At the PBEsol level, the point defect v$_{\mathrm{La}}^{0}$ (site 1 of 2) in YLa$_{2}$Mg (space group I-4m2) (supercell size: 36 atoms) shows a density of states within about 0.4 eV of the Fermi level of 1.453 states/eV per atom.
At the HSE06 level, the point defect Ge$_{\mathrm{Pb}}$ (6-fold site) in shandite-type Pb$_{2}$Pd$_{3}$Se$_{2}$ (1 out of 8) shows a density of states within about 0.4 eV of the Fermi level of 0.276 states/eV per atom.
According to vdW-DF-cx, YCuSi (space group P4/nmm) has a density of states within about 0.4 eV of the Fermi level of 0.396 states/eV per atom.
According to r²SCAN, the point defect La$_{\mathrm{Sc}}$ (8-fold site) in Ga$_{2}$ZnAgSc$_{4}$ (space group R-3m) (1 out of 16) has a density of states within about 0.4 eV of the Fermi level of 0.676 states/eV per atom.
At the r2SCAN+rVV10 level, CrFeNi6 (space group P4/mmm) shows a density of states within about 0.4 eV of the Fermi level of 0.855 states/eV per atom, a spin polarisation near the Fermi level of 14.09 % and a largest spin moment on one atom of 3.207 μB.
According to HISS, a neutral Sc vacancy (next to 2 Sc, 2 Si and 10 Zn) in Sc2Zn3Si (space group Fmmm) (36-atom cell) has a density of states within about 0.4 eV of the Fermi level of 0.394 states/eV per atom.
According to optB88-vdW, Ta2N (space group P-31m) has a density of states within about 0.4 eV of the Fermi level of 0.382 states/eV per atom.
At the optB88-vdW level, the point defect Cd$_{\mathrm{In}}$ in InCu$_{2}$Ni (space group P4/mmm) (1 out of 8) shows a density of states within about 0.4 eV of the Fermi level of 0.437 states/eV per atom.
According to PBEsol, the point defect Pt$_{\mathrm{Ni}}$ in Ga$_{2}$NiCo$_{2}$IrMn$_{2}$ (space group P-4m2) (1 out of 4) has a density of states within about 0.4 eV of the Fermi level of 0.524 states/eV per atom, a spin polarisation near the Fermi level of 35.20 %, a net spin moment of the cell of 35.74 μB and a largest spin moment on one atom of 3.114 μB.
At the r2SCAN+SOC level, the point defect Sc$_{\mathrm{Co}}$ in α′-FeCo (x_Sc = 12.5%) shows a density of states within about 0.4 eV of the Fermi level of 0.419 states/eV per atom, a net spin moment of the cell of 34.17 μB, a largest spin moment on one atom of 2.899 μB and a largest orbital moment on one atom, in size of 0.065 μB.
According to r2SCAN+D3(BJ), the point defect As$_{\mathrm{S}}$ (site 6 of 7) in Mo$_{3}$TiS$_{7}$Se (space group Pm) (1 out of 28) has a density of states within about 0.4 eV of the Fermi level of 0.289 states/eV per atom.
At the GAM level, SnCu$_{3}$ (space group I4/mmm) shows a density of states within about 0.4 eV of the Fermi level of 0.261 states/eV per atom.